Simulation summary

## RbKAgBi (Amm2, No. 38)
DFT (r2SCAN) results
r2SCAN band gap without spin-orbit coupling: 1.17 eV